Calculated properties

compound & space group & case & functional & remark & result \\
\hline
Cs$_{4}$CaF$_{5}$ & I4/m, No. 87 & neutral calcium interstitial (Ca$_{i}$), 30-atom cell, from the pure elements & r²SCAN+SOC & doubtful: it includes the strain energy of another functional's geometry & energy of formation 2.43 eV \\
Hf2Ni2AlAs & I-42d & - & HSE06 & - & mean atomic volume 16.7 A^3/atom \\
Cu$_{4}$MnTe$_{3}$Se & Cm, No. 8 & - & r2SCAN & - & mean bond length at the Se site for 5-fold coordination 2.449 Å; mean bond length at the Te site for 5-fold coordination 2.602 Å \\
Sc$_{2}$PbHfO$_{6}$ & R3, No. 146 & magnesium-on-scandium substitution (MgSc) (site 2 of 2), 1 in 8 & r2SCAN & - & net spin magnetization integrated over the cell 1 μB; largest single-site spin moment (m$_{max}$) 0.170 μB \\